First-principles data

## HfZrSe₁₀ (hafnium zirconium selenide) [Amm2, #38], -1.2% biaxial strain in the (001) plane
r2SCAN+rVV10 results
energy relative to the unstrained cell: 3.091 meV/atom
mean in-plane stress, positive in tension: -1.613 GPa

## MgPbSnTe₃ (magnesium lead tin telluride) [P3m1, #156], +1.5% uniaxial strain along [0001]
DFT-r2SCAN results
energy relative to the unstrained cell: 1.081 meV/atom
uniaxial stress, positive in tension: 0.768 GPa